Calculated properties

r2SCAN gives Ti4Zn2Al3Ga3 (Cm) a mean distance from Al to its 12 nearest neighbours of 2.794 Å and a mean distance from Ga to its 12 nearest neighbours of 2.789 Å. HSE06+D3 predicts that a 2D sheet of Sr₂TeBr₂ (R3̄m) (number of layers: 2) (remark: doubtful: the cell may not be fully relaxed) has a computed band gap of 3.73 eV. HSE12s gives Ni substituting for Pd (Ni_{Pd}) (site 3 of 5) in MnPd₁₄Au (P4/mmm) (site fraction 1/28) a density of states within about 0.4 eV of the Fermi level of 0.410 states/eV per atom, a spin polarisation near the Fermi level of -55.29 %, a net spin moment of the cell of 19.73 μB and a largest spin moment on one atom of 4.581 μB. HISS gives Pb2Sn2Se3Te (Amm2) a computed band gap of 0.60 eV. DD-PBE0 gives N substituting for P (N_{P}) (next to 1 Al and 3 Ga) in ordered Ga₀.₇₅Al₀.₂₅P (I2₁2₁2₁) (site fraction 1/16) a computed widest gap near the Fermi level of 1.563 eV and a computed gap between filled and empty levels of 1.563 eV. vdW-DF2 gives neutral antisite Pt on the Au sublattice (Pt_{Au}) (next to 5 Ag, 7 Au and 1 Pt) in PtAu₈Ag₆ (R3̄) (30 atoms/cell) a density of states within about 0.4 eV of the Fermi level of 0.288 states/eV per atom. MS-PBEl predicts that the ordered Mg₀.₅Cd₀.₅S (100) surface (Pna2₁) (film thickness 10.6 Å) has an ionization energy of 6.24 eV. TASK predicts that a 2D sheet of WMoSe₂Te₂ (C2/m) (number of layers: 2) has an ionization energy of 4.10 eV. r2SCAN gives a neutral missing Sc atom (V_{Sc}) (7-fold site) in CsSc₃Cu₂Te₆ (C2/m) (36 atoms/cell) a mean outward shift of the defect site's first shell of neighbours of -0.028 Å and a largest shift of a host atom of 0.193 Å. r2SCAN gives TiV2N (P4/nmm) a lattice constant a of 3.026 Å, a lattice constant c of 10.20 Å, a density of 5.825 g/cm³, a mean distance to the nearest neighbour of 2.120 Å and a mean distance from Ti to its 5 nearest neighbours of 2.124 Å. HSE06 gives neutral antisite Zr on the Ti sublattice (Zr_{Ti}) in ScZrTiAl (P4/nmm) (32-atom cell, chemical potentials of the pure elements) (remark: doubtful: it includes the strain energy of another functional's geometry) a formation energy of 0.02 eV. PET-OMat-S (machine-learned potential) predicts that the Sc₃As₂Se (001) surface (Immm) (film thickness 11.5 Å) has a surface energy of 1.47 J/m².